Simulation summary

[transition-state theory on r2SCAN+rVV10] methylated amorphous SiO2 (a model of SiOCH), with 2.8 Si-CH3 and 1.4 OH per nm², reaction [C4H7O2]* + Ru(tmm)(CO)3 → [C4H7O2]Ru(tmm)(CO)2* + CO (Ru(tmm)(CO)3 = tricarbonyl(trimethylenemethane)ruthenium) at a full inhibitor layer of butanoic acid (bound by nPrCOOH + OH* → C4H7O2* + H2O; 0.7 per nm²), 1.45 nm² cell, gas at 10 Pa (remark: not checked against measurements; an unconfirmed saddle; one patch of a glass that a learned potential made; the slab may have a lower form; with estimated vibrations): log10 of the net turnover frequency in s⁻¹ at 150 °C, neglecting competing reactions = -18.2, log10 of the net turnover frequency in s⁻¹ at 250 °C, neglecting competing reactions = -14.8, log10 of the net turnover frequency in s⁻¹ at 350 °C, neglecting competing reactions = -12.5